DFT results

## H loss from CNH* to give CN* and H* on the Si-terminated (210) facet of HfSi (axis convention b < c < a)
RPBE//rev-vdW-DF2 results
remark: not checked against measurements
energy of reaction with all species adsorbed separately: 0.05 eV

## the reaction Al(N(CH3)2)(MeCp)* → Al(MeCp)* + N(CH3)2* on Al-terminated D023-ZrAl3(110)
RPBE//rev-vdW-DF2 results
remark: this method puts whole depositions too far uphill
energy of reaction with all species adsorbed separately: -0.36 eV

## hydroxyl-covered α-Al<sub>2</sub>O<sub>3</sub>(0001) surface bearing 15.3 bridging OH groups nm⁻², reaction O-H* + O-GaMe2* → (O)2GaMe* + CH4 (later ligand exchange; following O-H* + GaMe3 → O-GaMe2* + CH4; the grafted Ga is bonded to one O and one OH of the surface), surface supercell of 1.37 nm²
r2SCAN+rVV10 results
remark: not checked against measurements
reaction energy to the separated products at the best site found: -0.85 eV

## the reaction SiI4* → SiI3* + I* on Si-terminated Mo5Si3(110)
r2SCAN+rVV10//rev-vdW-DF2 results
remark: not checked against measurements
energy of reaction with all species adsorbed separately: -0.50 eV

## hydroxylated wurtzite ZnO(0001), with 5.6 bridging OH per nm², reaction O-ZnEt* + H2O2 → O-Zn(OEt)* + H2O (oxidant's insertion; following O-H* + ZnEt2 → O-ZnEt* + C2H6; the grafted Zn is bonded to one O and one OH of the surface), 1.08 nm² cell
RPBE//r2SCAN+rVV10 results
remark: not checked against measurements; other bonds change too; the polar slab has an unscreened field
overall reaction energy, from separated reactants to separated products: -3.27 eV
energy of the adsorbed products relative to the separated reactants, before desorption: -3.96 eV
product desorption energy: 0.69 eV

## otherwise clean (110)-oriented GaAs surface, reaction PHC(CH3)3* → PH* + H* + CH2C(CH3)2(g) (β-hydride elimination; the group's β H atom goes to a surface As atom that is three or more bonds from its site) at two bonded surface atoms (Ga-PHC(CH3)3 and As-H), surface supercell of 1.35 nm²
RPBE//r2SCAN+rVV10 results
remark: not checked against measurements
ΔE<sub>rxn</sub> (separated products): 1.43 eV
energy change of reaction up to the adsorbed products: 1.59 eV
product desorption energy: -0.16 eV

## reaction SiH<sub>4</sub>* + Cl* → SiH<sub>3</sub>* + HCl* on Si-terminated CoSi<sub>2</sub>(111) precovered with 9.9 Cl per nm², A = 1.12 nm²
optB88-vdW//rev-vdW-DF2 results
remark: not checked against measurements; the surface itself rearranges; the layer rearranges into a lower form than its reference; an adsorbed state may be short-lived; the layer has a lower arrangement that the search missed; may include a further rebuilding of the surface
energy of reaction with all species adsorbed separately: 0.89 eV

## the reaction Rh(CH2CHCH)* → Rh* + CH2CHCH* on Rh(100)
RPBE//rev-vdW-DF2 results
remark: this method puts whole depositions too far uphill
energy of reaction with all species adsorbed separately: 0.06 eV

## elementary step CH<sub>3</sub>CCHC* → CH<sub>2</sub>CCHC* + H* at the Al/Ru-terminated (110) surface of RuAl
rev-vdW-DF2 results
remark: not checked against measurements
energy of reaction with all species adsorbed separately: -0.20 eV

## La<sub>2</sub>Si<sub>2</sub>O<sub>7</sub> with an amorphous structure, reaction La-O + HCl → La-Cl + H-O of one molecule with one La-O bond, one typical reaction site, bond length 2.51 Å, first shell of the attacked La: 7 O, of the leaving O: 1 Si and 2 La at 97° and 136° to the bond
PBE0-D3(BJ) on r2SCAN+rVV10 geometries results
remark: the same calculation in r2SCAN+rVV10 missed its lab check on reaction energies; a learned potential made the glass; other bonds change too; the search is unsure in glasses with a metal; the molecule falls apart with no barrier; the attacked bond doesn't fully break; includes a lasting rearrangement of the glass
overall reaction energy from the free gas molecule and guest-free glass to the product (negative if downhill): 0.02 eV

## reaction Al(iPr-amd)(CH3)2* → Al(iPr-amd)(CH3)* + CH3* on Al/Cu-terminated η2-CuAl(001) (axes b < c < a), iPr-amd: N,N'-diisopropylacetamidinate
r2SCAN+rVV10//rev-vdW-DF2 results
remark: this method puts whole depositions too far uphill
energy of reaction with all species adsorbed separately: -1.00 eV

## otherwise clean Ge(001)-2×1, reaction NH2* → NH* + H* (decomposition of an adsorbed fragment; the group's H moves to a surface Ge atom that is three or more bonds from its site, and its N atom bonds to a surface Ge atom that is bonded to its site) at the two atoms of one dimer (Ge-NH2 and Ge-H), 2.56 nm² cell
HSE06-D3(BJ)//r2SCAN+rVV10 results
remark: not checked against measurements
ΔE<sub>rxn</sub>: 0.75 eV
reaction energy to the product, at the best site found: 0.63 eV

## F-terminated Si<sub>0.5</sub>Ge<sub>0.5</sub>(100)-(2×1) with one F per dimer atom, etch step H(g) → H (on the site's neighbour Ge), with the surface's Ge-Ge parted (the first reaction of H• near the Si-Ge back bond of (*Ge)(*GeF)(*Si)SiF), near the site: one Ge that starts bonded to Si at 2.39, Ge at 2.44, Ge at 2.44 and Ge at 2.45 Å, 1.22 nm² cell
r2SCAN+rVV10 results
remark: not checked against measurements; one random arrangement of the alloy
product energy relative to the separated reactants: -1.09 eV

## removal of the CH<sub>3</sub>N(CH<sub>3</sub>)CH<sub>2</sub>CHN(CH<sub>3</sub>)CH<sub>3</sub> ligand from adsorbed Ni(CH<sub>3</sub>N(CH<sub>3</sub>)CH<sub>2</sub>CHN(CH<sub>3</sub>)CH<sub>3</sub>) on Ni(111) to form Ni* + CH<sub>3</sub>N(CH<sub>3</sub>)CH<sub>2</sub>CHN(CH<sub>3</sub>)CH<sub>3</sub>*
RPBE//rev-vdW-DF2 results
remark: this method puts whole depositions too far uphill
energy of reaction with all species adsorbed separately: 1.01 eV

## the reaction CH4* → CH3* + H* on Si-terminated tetragonal WSi2(112) precovered with 4.8 CH3 per nm², 1.24 nm² cell
RPBE//rev-vdW-DF2 results
remark: not checked against measurements
energy of reaction with all species adsorbed separately: 1.17 eV

## AlHCl(ads) → AlH(ads) + Cl(ads) on Al/Cu-terminated θ-CuAl<sub>2</sub>(101)
rev-vdW-DF2 results
remark: this method puts whole depositions too far uphill
energy of reaction with all species adsorbed separately: 0.12 eV